{"compound": "A-La2O3(0001)", "system": "6.2 Å thick film", "method": "PBE0@PBE", "E_vac − E_CBM [eV]": 1.00, "experimental value": "La2O3 (P-3m1): electron affinity = 1.9 eV"}
{"compound": "cubic perovskite BaRuO3", "space_group": "Pm-3m", "method": "MACE-MPA-0 (machine-learned potential)", "G_H [GPa]": 60.94, "Hill-averaged Young's modulus [GPa]": 162.0, "elastic stiffness coefficient c11 [GPa]": 218.3, "elastic stiffness coefficient c12 [GPa]": 128.3, "elastic stiffness coefficient c44 [GPa]": 74.66, "Poisson's ratio (Voigt–Reuss–Hill average)": 0.329}
{"compound": "K6CSe", "space_group": "C2/m", "method": "DFT (PBEsol)", "cell parameter a [Å]": 9.167, "cell length b [Å]": 5.290, "calculated density [g/cm^3]": 1.567, "average nearest-neighbor distance [Å]": 3.049, "average distance d_avg from Se to the 6 nearest atoms [Å]": 3.250}
{"compound": "Bi2InSbTe6", "space_group": "Cm", "system": "two-dimensional (2D) nanosheet, 1L", "method": "PBE+D3(BJ)", "remark": "doubtful", "ionization potential (IP) [eV]": 5.05}
{"compound": "ordered Hf0.5Zr0.5O2", "space_group": "I41/a", "method": "PET-MAD-S 1.6 (machine-learned potential)", "atomic volume [Å³ per atom]": 11.2}
{"compound": "W", "system": "substitutional Nb atom, 1 in every 32 substituted", "method": "SCAN", "near-Fermi-level density of states (DOS, window half-width ≈ 0.4 eV) [states/eV per atom]": 0.401}
{"compound": "ordered ZnSn0.5Ge0.5O3", "space_group": "R3", "system": "neutral Sn vacancy, 40-atom supercell", "method": "DFT (PBE)", "mean outward displacement of first-shell atoms from the defect site [Å]": 0.144, "maximum host-atom displacement [Å]": 0.469}
{"compound": "CdI2-type PtO2", "system": "two-dimensional (2D) nanosheet, 1L", "method": "DFT-LDA", "hole effective mass m_h* harmonically averaged over directions [m0]": 3.410}
{"compound": "SrAgSF", "space_group": "P4/nmm", "system": "(100) surface, 6.1 Å film", "method": "HSE06@PBE", "E_vac − E_CBM [eV]": 2.77}
{"compound": "GaSb(110)", "system": "4.4 Å thick film", "method": "DFT (PBE)", "calculated minimum vertical band gap [eV]": 1.279, "experimental value": "bulk GaSb (zincblende, F-43m): band gap = 0.73 eV (300 K)"}
{"compound": "sinoite (Si2N2O)", "system": "(110) surface, 9.4 Å thick film", "method": "DFT (PBE)", "calculated minimum vertical band gap [eV]": 3.746}
{"compound": "TaMoS2Se2", "space_group": "P-6m2", "system": "neutral Se vacancy, 24-atom supercell", "method": "PBE+D3(BJ)", "near-Fermi-level density of states (DOS, window half-width ≈ 0.4 eV) [states/eV per atom]": 0.438}